Computed values

With PET-OMAD-S (machine-learned potential), we obtain for Pd ((001) plane strained biaxially by +2%, remaining dimensions unchanged) a strain-induced change in total energy of 13.75 meV atom⁻¹ and a mean in-plane stress σ$_∥$ (positive = tensile) of 6.705 GPa.
Calculations on LuLa$_3$O$_6$ (Cm) with DFT (PBE) (remark: doubtful: it includes the strain energy of another functional's geometry) yield a formation enthalpy of -3.30 eV/atom.
With PBE+D3(BJ), we obtain for TiSnS4 (P-3m1) (+2.4% biaxial strain in the (0001) plane) a mean atomic volume of 21.1 Å3/atom.
With DFT (PBE), we obtain for PtCo$_2$IrSi$_4$ (Pm) a D(E) averaged from about 0.2 eV below to about 0.2 eV above E$_F$ of 0.284 states/eV per atom.
With rSCAN, we obtain for ordered LaAuGe$_{0.5}$Sn$_{0.5}$ (P3m1) (remark: doubtful) a D(E) averaged from about 0.2 eV below to about 0.2 eV above E$_F$ of 0.160 states/eV per atom.
With DFT (PBEsol), we obtain for an atomically thin sheet of InScSe$_2$Te (remark: doubtful) an ionization energy of 5.61 eV.
With TPSS, we obtain for ordered MgGe$_{0.5}$Si$_{0.5}$O$_3$ (Cc) (uniaxial strain ε = +1.2% along [010]) a m$_e$* of 0.44 m₀.
Calculations on AlGaBN$_3$ (P3m1) with HSE06 hybrid DFT yield a theoretical band gap E$_g$ of 4.12 eV.
Calculations on an atomically thin sheet of Sb$_2$Te$_3$ (biaxial in-plane strain ε = +1%) with PET-OMat-S (machine-learned potential) (remark: without LO-TO splitting) yield a highest-frequency Γ mode without LO–TO splitting of 163 cm-1.
Calculations on In2AlPSb2 (I-4m2) (on the lattice of In2AlAsSb2) with DFT (PBEsol) yield a bulk modulus B$_0$ of 44 GPa.
With DFT (PBE), we obtain for Ga$_6$PAs$_3$Sb$_2$ (P3m1) a D(E) averaged from about 0.4 eV below to about 0.4 eV above E$_F$ of 0.439 states/eV per atom.
With DFT (PBE), we obtain for ordered GaP$_{0.5}$Sb$_{0.5}$ (R3m) (lattice fixed to that of In$_2$PSb) a lowest zone-center optical phonon frequency (negative if imaginary) of 63.30 cm-1.
With PET-MAD-S 1.6 (machine-learned potential), we obtain for Rb2LiRhF6 (P-3m1) a C$_{44}$ of 4.10 GPa and a ν (Hill average) of 0.333.
Calculations on TaNb3 (Pm-3n) with MACE-MPA-0 (machine-learned potential) (remark: without LO-TO splitting) yield a highest-frequency Γ mode without LO–TO splitting of 252 cm-1.
With r2SCAN meta-GGA, we obtain for Cu an electronic density of states at the Fermi level N(E$_F$) of 0.284 states/eV per atom and a ⟨v$_F$⟩ of 11.55 10⁵ m/s.
With DFT (PBE), we obtain for a sheet of Bi2Ga4Se6Te3 a mean nearest-neighbour distance of 2.662 Å, a z$_{max}$ − z$_{min}$ of the atomic positions of 7.538 Å, a length of lattice vector a of 3.891 Å, a b-axis length of 21.27 Å and a mean bond length between the Ga site and its 6 nearest neighbours of 2.827 Å.
Calculations on ordered Na$_{0.25}$Li$_{0.75}$H (Pmmm) (-1.5% (100) biaxial strain) with DFT (PBEsol) (remark: doubtful) yield a m$_e$* of 0.35 m₀.
Calculations on Sc2TaNbO8 (I-4) (-3% biaxial strain in the (001) plane, other dimensions held) with r2SCAN+D3(BJ)-ATM yield a m$_e$* of 2.99 m₀.
With DFT (PBEsol), we obtain for Nb$_2$S$_5$ (Pmmn) (at 4 gigapascals) a mean atomic volume of 22.8 Å3/atom.
With r2SCAN+rVV10, we obtain for TaBaO$_3$ (Pm$\bar{3}$m) (-1% (111) biaxial strain) a mean atomic volume of 13.5 Å3/atom.
With GW (G₀W₀@PBEsol), we obtain for HfZrO4 (Pc) (-2.4% biaxial strain in the (001) plane) a theoretical minimum direct energy gap of 5.822 eV.
Calculations on WNiO$_4$ (P2/c) (spin-unpolarized) with DFT-LDA (remark: doubtful: it includes the strain energy of another functional's geometry) yield a relative energy E$_{rel}$ (FM-initialized state taken as zero) of 222.2 meV per Ni atom.
With PET-OMAD-S (machine-learned potential), we obtain for ScRbH$_4$ (I$\bar{4}$m2) a formation enthalpy of -0.16 eV/atom.
Calculations on InScLa$_2$O$_6$ (Fm$\bar{3}$m) with r2SCAN meta-GGA yield a density of 6.440 g/cc, a mean nearest-neighbour distance of 2.202 Å, a length of lattice vector a of 8.195 Å and a mean bond length between the In site and its 6 nearest neighbours of 2.076 Å.